Computed values

Task: estimate the PET-MAD-S 1.6 (machine-learned potential) result for the (010) surface of Ti4In (space group Immm) (5.8 Å film).
Answer: surface energy γ 1.9 J m-2

Q: What does AM05 give for the (001) face of zinc vanadium oxide (ZnVO₃) (space group Pnma, no. 62) (10.1 Å film)?
A: The calculated band gap E_g is 0.0 eV.

Q: What does r2SCAN+rVV10 give for Cl substituting for C in rhombohedral graphite (C) (space group R-3m) (1 in 64) (remark: doubtful: the cell's symmetry or starting geometry may have kept it from a lower structure)?
A: The lattice parameter along the a axis is 2.464 Å, the lattice parameter c is 10.18 Å, the average nearest-neighbor distance at the 3-coordinate dopant site is 1.761 Å and the relative variation of the volume per atom is 2.783 %.

Task: estimate the MS-B86bl result for the neutral germanium vacancy (V_Ge) (next to 8 Ge, 2 Nb, 1 Si and 3 Ti) in Ti₃NbGe₅Si₃ (space group P2, no. 3) (36-atom cell, from the pure elements) (remark: doubtful: it includes the strain energy of another functional's geometry).
Answer: formation energy E_f 2.0 eV

Q: What does AM05 give for an iridium-for-chromium substitution (Ir_Cr) in A15 Cr₃Si (1 in 24)?
A: The near-Fermi-level density of states (DOS, window half-width ≈ 0.4 eV) is 0.762 states/eV per atom.

Q: What does BEEF-vdW give for intermetallic LaCdGa₃ (space group F222, no. 22)?
A: The near-Fermi-level density of states (DOS, window half-width ≈ 0.4 eV) is 0.437 states/eV per atom.

Task: estimate the hybrid DFT (HSE06) result for a neutral Ni vacancy (10-fold site) in YTa2Ni9 (space group R-3m) (36-atom cell).
Answer: near-Fermi-level density of states (DOS, window half-width ≈ 0.4 eV) 0.594 states/eV per atom

Q: What does DFT (PBEsol) give for the (001) surface of Au8Sn (space group I4/mmm) (4.1 Å film)?
A: The work function Φ is 5.1 eV.